DFT results

SrZnO2 (R-3m), -1% biaxial strain in the (10-10) plane by vdW-DF2 → directionally averaged hole effective mass (harmonic mean) 1.450 mₑ, E_strain 1.747 meV per atom, mean biaxial stress (tension positive) -1.367 GPa
Zn4BeMgS6 (Cm, No. 8), under uniaxial strain of +2% in the [100] direction, other dimensions fixed by DFT (PBEsol) → directionally averaged hole effective mass (harmonic mean) 0.564 mₑ, E_strain 2.535 meV per atom, uniaxial stress (tension positive) 2.343 GPa
C6H5N3OTe (P21), at 6 GPa by DFT-LDA → directionally averaged hole effective mass (harmonic mean) 2.052 mₑ
B2SbAs (Cm), +1% uniaxial strain along [100] by WC → directionally averaged hole effective mass (harmonic mean) 0.280 mₑ, E_strain 1.168 meV per atom, uniaxial stress (tension positive) 2.311 GPa
Al2GaInBAs5 (Cm, No. 8) by TASK → directionally averaged hole effective mass (harmonic mean) 0.341 mₑ
CCl2F3I (Cmce, No. 64), +2.4% strain applied along the [001] axis by r²SCAN+D3(BJ) → directionally averaged hole effective mass (harmonic mean) 1.385 mₑ, E_strain 0.383 meV per atom, uniaxial stress (tension positive) 0.242 GPa
C5H10N2Te2 (C2/c), at 2 GPa by DFT-LDA → directionally averaged hole effective mass (harmonic mean) 0.832 mₑ
GaAlTeSSe (Pc, No. 7), +3.38% shear, axes [100] and [010] by DFT (PBEsol) → directionally averaged hole effective mass (harmonic mean) 0.472 mₑ, E_strain 2.313 meV per atom, shear stress 0.782 GPa
In3GaAl2As5P (Cm) by DFT-LDA → directionally averaged hole effective mass (harmonic mean) 0.081 mₑ
SnIn2BaO6 (R-3, No. 148) by HSE06 hybrid DFT (remark: doubtful) → directionally averaged hole effective mass (harmonic mean) 2.253 mₑ
2H delafossite GaCuO2 by PBEsol+D3(BJ) (remark: doubtful) → directionally averaged hole effective mass (harmonic mean) 3.394 mₑ
AlLu3O6 (Cmc21, No. 36), +2.4% equibiaxial strain in (100) by r2SCAN meta-GGA (remark: doubtful) → directionally averaged hole effective mass (harmonic mean) 1.837 mₑ
CsSiN (P4/nmm, No. 129) by DFT (PBEsol) → directionally averaged hole effective mass (harmonic mean) 2.055 mₑ
half-Heusler TiNiGe (F-43m), +2.4% uniaxial strain along [111] by SCAN → directionally averaged hole effective mass (harmonic mean) 0.796 mₑ, E_strain 6.389 meV per atom, uniaxial stress (tension positive) 5.812 GPa
ZnCd5Se5Te (P3, No. 143) by r2SCAN meta-GGA → directionally averaged hole effective mass (harmonic mean) 0.271 mₑ
C6F4Br2 (P21/c), on the lattice of C6F4I2 by r²SCAN+D3(BJ)-ATM (remark: doubtful) → directionally averaged hole effective mass (harmonic mean) 3.011 mₑ
Sr3AsClBr2 (P4/mmm), +1% biaxial strain in the (001) plane by LAK → directionally averaged hole effective mass (harmonic mean) 0.457 mₑ, E_strain 1.637 meV per atom, mean biaxial stress (tension positive) 0.879 GPa
O1-NiO2 (P-3m1), +1.12% shear strain between [11-20] and [1-100] by TM (remark: doubtful) → directionally averaged hole effective mass (harmonic mean) 3.395 mₑ
Ga7InSe7S (P3m1, No. 156) by r²SCAN+D3(BJ) → directionally averaged hole effective mass (harmonic mean) 0.336 mₑ
InWO4 (P-3m1, No. 164) by DFT (PBEsol) (remark: doubtful) → directionally averaged hole effective mass (harmonic mean) 2.560 mₑ
orthorhombic AgCNS, +2% strain applied along the [001] axis by r2SCAN meta-GGA → directionally averaged hole effective mass (harmonic mean) 0.961 mₑ, E_strain 0.284 meV per atom, uniaxial stress (tension positive) 0.215 GPa
RbCsBr2I4 (R-3m, No. 166) by optB88-vdW → directionally averaged hole effective mass (harmonic mean) 1.876 mₑ
moganite (SiO2) (C2/c), +4.5% shear strain between [010] and [001] by r2SCAN meta-GGA → directionally averaged hole effective mass (harmonic mean) 3.179 mₑ, E_strain 1.100 meV per atom, shear stress 0.620 GPa
LuLaO3 (P3m1, No. 156), +1.6% equibiaxial strain in (11-20) by r2SCAN meta-GGA → directionally averaged hole effective mass (harmonic mean) 1.234 mₑ
Mg3HgS2Te2 (R3m, No. 160) by AK13 → directionally averaged hole effective mass (harmonic mean) 0.424 mₑ
GaRbTe2 (Ama2, No. 40) by DFT-LDA → directionally averaged hole effective mass (harmonic mean) 0.807 mₑ
AlGa4PN6 (R3, No. 146), at the lattice parameters of Ga4AlBN6 by DFT (PBEsol) (remark: doubtful) → directionally averaged hole effective mass (harmonic mean) 4.428 mₑ
PF3 (Ama2, No. 40), at a pressure of 4 GPa by r²SCAN+D3(BJ) (remark: doubtful) → directionally averaged hole effective mass (harmonic mean) 5.458 mₑ
elpasolite Cs2NaYBr6 (Fm-3m), +1.6% biaxial strain in the (001) plane by BLYP (remark: doubtful) → directionally averaged hole effective mass (harmonic mean) 1.579 mₑ
MnCsBr3 (P63/mmc, No. 194), +1% equibiaxial strain in (0001) by PBEsol+U (remark: not the ground state; doubtful) → directionally averaged hole effective mass (harmonic mean) 0.967 mₑ
PS3F (Pc, No. 7), +1.2% equibiaxial strain in (100) by r²SCAN+D3(BJ) → directionally averaged hole effective mass (harmonic mean) 1.227 mₑ, E_strain 0.283 meV per atom, mean biaxial stress (tension positive) 0.290 GPa
C5H5NSe3 (P-1, No. 2) by r²SCAN+D3(BJ) → directionally averaged hole effective mass (harmonic mean) 2.654 mₑ, polycrystalline shear modulus in the Voigt-Reuss-Hill approximation 6.42 GPa, polycrystalline Young's modulus (Hill) 16.23 GPa, Hill-averaged Poisson ratio 0.263